tetragonal Ru$_2$Al$_3$ (I4/mmm), diffusion of interstitial B, along the fastest diffusion direction, in the (001) plane / PBEsol + harmonic transition-state theory on rescaled r2SCAN geometries and vibrations (remark: not checked against measurements) / log10 of the diffusivity in m²/s (100 °C): -30.5 / log10 of the diffusivity in m²/s (400 °C): -19.6 / log10 of the diffusivity in m²/s (800 °C): -14.6 / activation energy of diffusion (Arrhenius slope at 400 °C): 1.81 eV / log10 of the diffusion prefactor D0 in m²/s (400 °C): -6.1
HfN (Fm-3m), He migration by the interstitial mechanism / PBEsol + harmonic transition-state theory on rescaled r2SCAN geometries and vibrations (remark: not checked against measurements; most of the impurity would be trapped at vacancies, so a measured diffusivity would be lower) / log10 of the diffusivity in m²/s (100 °C): -21.1 / log10 of the diffusivity in m²/s (400 °C): -14.5 / log10 of the diffusivity in m²/s (800 °C): -11.4 / activation energy of diffusion (Arrhenius slope at 400 °C): 1.11 eV / log10 of the diffusion prefactor D0 in m²/s (400 °C): -6.2
orthorhombic rhodium monosilicide (RhSi) (Pnma), diffusion of interstitial I, in its stable configuration I displaces Si and occupies its site, along [010], where diffusion is fastest / r2SCAN + harmonic transition-state theory (remark: not checked against measurements; the lowest interstitial has a host atom off its site, which may take a high barrier to reach; the small cell strains the interstitial, raising its energy; the small cell strains the saddle, raising its energy; one saddle of the network is mostly a move of host atoms, with an assumed prefactor; a lower path may have been missed; most of the impurity would be trapped at vacancies, so a measured diffusivity would be lower) / log10 of the diffusivity in m²/s (100 °C): -46.1 / log10 of the diffusivity in m²/s (400 °C): -28.8 / log10 of the diffusivity in m²/s (800 °C): -20.7 / activation energy of diffusion (Arrhenius slope at 400 °C): 2.88 eV / log10 of the diffusion prefactor D0 in m²/s (400 °C): -7.2
additional F atom in a-Hf$_{41}$Si$_{11}$N$_{48}$, averaged over cells, tunneling neglected / PBEsol + harmonic transition-state theory on rescaled r2SCAN geometries and vibrations (remark: not checked against measurements; a most stable site has a host atom moved to another place, and a lower one may have been missed; mostly host atoms move at a saddle, so the prefactor is poor; for H in metallic glasses such barriers are mostly above the measured ones; a learned potential made the glass; may be off by several orders of magnitude) / log10 of the diffusivity in m²/s (25 °C): -49.1 / log10 of the diffusivity in m²/s (100 °C): -40.6 / log10 of the diffusivity in m²/s (400 °C): -25.5
hexagonal titanium (Ti) (P6$_3$/mmc), diffusion of interstitial Ar, along [001], the slowest diffusion direction / r2SCAN + harmonic transition-state theory (remark: not checked against measurements; most of the impurity would be trapped at vacancies, so a measured diffusivity would be lower) / log10 of the diffusivity in m²/s (100 °C): -19.9 / log10 of the diffusivity in m²/s (400 °C): -13.6 / log10 of the diffusivity in m²/s (800 °C): -10.7 / activation energy of diffusion (Arrhenius slope at 400 °C): 1.04 eV / log10 of the diffusion prefactor D0 in m²/s (400 °C): -5.8
hexagonal hafnium metal (Hf) (P6$_3$/mmc), diffusion of interstitial B, along the fastest diffusion direction, in the (001) plane / PBEsol + harmonic transition-state theory on rescaled r2SCAN geometries and vibrations (remark: the same calculation in r2SCAN missed its lab check on diffusivities) / log10 of the diffusivity in m²/s (100 °C): -31.3 / log10 of the diffusivity in m²/s (400 °C): -19.8 / log10 of the diffusivity in m²/s (800 °C): -14.5 / activation energy of diffusion (Arrhenius slope at 400 °C): 1.91 eV / log10 of the diffusion prefactor D0 in m²/s (400 °C): -5.6
orthorhombic molybdenum mononitride (MoN) (Pnma), diffusion of interstitial F, along [100], the slowest diffusion direction / RPBE + harmonic transition-state theory on rescaled r2SCAN geometries and vibrations (remark: not checked against measurements; the small cell strains the saddle, raising its energy; most of the impurity would be trapped at vacancies, so a measured diffusivity would be lower) / log10 of the diffusivity in m²/s (100 °C): -40.8 / log10 of the diffusivity in m²/s (400 °C): -25.1 / log10 of the diffusivity in m²/s (800 °C): -17.9 / activation energy of diffusion (Arrhenius slope at 400 °C): 2.60 eV / log10 of the diffusion prefactor D0 in m²/s (400 °C): -5.7
hexagonal niobium disilicide (NbSi$_2$) (P6$_2$22), diffusion of interstitial O, along the fastest diffusion direction, in the (001) plane / PBEsol + harmonic transition-state theory on rescaled r2SCAN geometries and vibrations (remark: not checked against measurements; reaching this path from the most stable site may cost more) / log10 of the diffusivity in m²/s (100 °C): -12.9 / log10 of the diffusivity in m²/s (400 °C): -10.4 / log10 of the diffusivity in m²/s (800 °C): -9.0 / activation energy of diffusion (Arrhenius slope at 400 °C): 0.45 eV / log10 of the diffusion prefactor D0 in m²/s (400 °C): -7.0
cubic IrAl (Pm$\bar{3}$m), diffusion of interstitial Ar / r2SCAN+rVV10 + harmonic transition-state theory on rescaled r2SCAN geometries and vibrations (remark: not checked against measurements; the real crystal is probably full of vacancies, unlike this ideal one; the small cell strains the interstitial, raising its energy; the small cell strains the saddle, raising its energy; most of the impurity would be trapped at vacancies, so a measured diffusivity would be lower) / log10 of the diffusivity in m²/s (100 °C): -13.2 / log10 of the diffusivity in m²/s (400 °C): -10.4 / log10 of the diffusivity in m²/s (800 °C): -9.1 / activation energy of diffusion (Arrhenius slope at 400 °C): 0.46 eV / log10 of the diffusion prefactor D0 in m²/s (400 °C): -7.0
cubic nickel disilicide (NiSi$_2$) (Fm$\bar{3}$m), diffusion of interstitial He, via a kick-out step in which He replaces a lattice Si atom / PBEsol + harmonic transition-state theory on rescaled r2SCAN geometries and vibrations (remark: not checked against measurements; a lower path may have been missed) / log10 of the diffusivity in m²/s (100 °C): -48.6 / log10 of the diffusivity in m²/s (400 °C): -29.3 / log10 of the diffusivity in m²/s (800 °C): -20.3 / activation energy of diffusion (Arrhenius slope at 400 °C): 3.22 eV / log10 of the diffusion prefactor D0 in m²/s (400 °C): -5.2
additional N atom in a-Ta$_4$N, averaged over cells, tunneling neglected / PBEsol + harmonic transition-state theory on rescaled r2SCAN geometries and vibrations (remark: not checked against measurements; exchange with the host's own atoms wasn't searched, and may be easier; for H in metallic glasses such barriers are mostly above the measured ones; a learned potential made the glass; may be off by several orders of magnitude) / log10 of the diffusivity in m²/s (25 °C): -43.0 / log10 of the diffusivity in m²/s (100 °C): -35.7 / log10 of the diffusivity in m²/s (400 °C): -22.6
cubic tantalum monocarbide (TaC) (Fm$\bar{3}$m), diffusion of interstitial P, resting state: P_C + kicked-out C / r2SCAN+rVV10 + harmonic transition-state theory on rescaled r2SCAN geometries and vibrations (remark: not checked against measurements; the small cell strains the interstitial, raising its energy; the small cell strains the saddle, raising its energy; most of the impurity would be trapped at vacancies, so a measured diffusivity would be lower; reaching this path from the most stable site may cost more) / log10 of the diffusivity in m²/s (100 °C): -45.1 / log10 of the diffusivity in m²/s (400 °C): -28.3 / log10 of the diffusivity in m²/s (800 °C): -20.6 / activation energy of diffusion (Arrhenius slope at 400 °C): 2.76 eV / log10 of the diffusion prefactor D0 in m²/s (400 °C): -7.6
Ti2N (P42/mnm), S migration by the interstitial mechanism, at rest S takes a site of N and pushes that atom out, in the slowest direction, within the (001) plane / r2SCAN + harmonic transition-state theory (remark: not checked against measurements; the lowest interstitial has a host atom off its site, which may take a high barrier to reach; in the undisturbed crystal it would dissolve less, bind to vacancies more strongly and perhaps move faster; one saddle of the network is mostly a move of host atoms, with an assumed prefactor; reaching this path from the most stable site may cost more) / log10 of the diffusivity in m²/s (100 °C): -45.3 / log10 of the diffusivity in m²/s (400 °C): -28.2 / log10 of the diffusivity in m²/s (800 °C): -20.2 / activation energy of diffusion (Arrhenius slope at 400 °C): 2.84 eV / log10 of the diffusion prefactor D0 in m²/s (400 °C): -6.9
tetragonal moly disilicide (MoSi$_2$) (I4/mmm), diffusion of interstitial H, along [001], the slowest diffusion direction, tunneling neglected / r2SCAN+rVV10 + harmonic transition-state theory on rescaled r2SCAN geometries and vibrations (remark: not checked against measurements) / log10 of the diffusivity in m²/s (100 °C): -15.8 / log10 of the diffusivity in m²/s (400 °C): -11.1 / log10 of the diffusivity in m²/s (800 °C): -9.0 / activation energy of diffusion (Arrhenius slope at 400 °C): 0.78 eV / log10 of the diffusion prefactor D0 in m²/s (400 °C): -5.3
TaN (P-62m), O migration by the interstitial mechanism, on the way O takes a site of N and pushes that atom out, in the fastest direction, within the (001) plane / r2SCAN+rVV10 + harmonic transition-state theory on rescaled r2SCAN geometries and vibrations (remark: not checked against measurements; a lower path may have been missed) / log10 of the diffusivity in m²/s (100 °C): -73.0 / log10 of the diffusivity in m²/s (400 °C): -42.7 / log10 of the diffusivity in m²/s (800 °C): -28.6 / activation energy of diffusion (Arrhenius slope at 400 °C): 5.04 eV / log10 of the diffusion prefactor D0 in m²/s (400 °C): -5.0
additional N atom in a-W$_4$N, averaged over cells, tunneling neglected / RPBE + harmonic transition-state theory on rescaled r2SCAN geometries and vibrations (remark: not checked against measurements; the glass itself settled at a site, which makes this unsure; the glass itself settled at a saddle, which makes this unsure; exchange with the host's own atoms wasn't searched, and may be easier; for H in metallic glasses such barriers are mostly above the measured ones; a learned potential made the glass; may be off by several orders of magnitude) / log10 of the diffusivity in m²/s (25 °C): -39.9 / log10 of the diffusivity in m²/s (100 °C): -33.2 / log10 of the diffusivity in m²/s (400 °C): -21.3